DFT results

CsNaMnH₆ (F4̄3m) / GGA-PBEsol / largest local magnetic moment (spin contribution): 3.050 μ_B
CoTa2O6 (P42/mnm), +1.5% uniaxial strain along [100] / PBE+U / largest local magnetic moment (spin contribution): 2.653 μ_B
AgFe₂Al₃O₈ (R3m) / r²SCAN / largest local magnetic moment (spin contribution): 4.040 μ_B
ilmenite-type MnSnO₃ / GGA-PBE / largest local magnetic moment (spin contribution): 4.435 μ_B